VTe$_{2}$H (#160) by HSE06+D3(BJ) => calculated widest gap near the Fermi level 1.225 eV, calculated gap between filled and empty levels 1.225 eV
La$_{2}$GeMoO$_{8}$ (#82) by r2SCAN meta-GGA => calculated widest gap near the Fermi level 2.852 eV, calculated gap between filled and empty levels 2.852 eV
SrTiP2O8 (No. 15), substitutional Cl on the O site (site 4 of 4), doped with 6.25% chlorine by r2SCAN+rVV10 => calculated widest gap near the Fermi level 2.533 eV, calculated gap between filled and empty levels 0.000 eV [experimental value: undoped SrTiP2O8 (phase not stated): optical gap 3.6 eV (UV absorption edge, UV-Vis absorption)]
ytterbium orthochromite (YbCrO$_{3}$) (#62) by r2SCAN0 => calculated widest gap near the Fermi level 5.679 eV, calculated gap between filled and empty levels 5.679 eV, largest spin moment on one atom 2.439 μB [experimental value: ordered moment 2.8 μB (for Cr, 4.2 K)]